First-principles data

Task: estimate the ωB97M-V//ωB97X-D3(BJ) result for gaseous AlF2(PMe3) (name: difluoro(trimethylphosphine)aluminium) (remark: not checked against measurements).
Answer: AEA to a weakly bound anionic complex of fragments 1.38 eV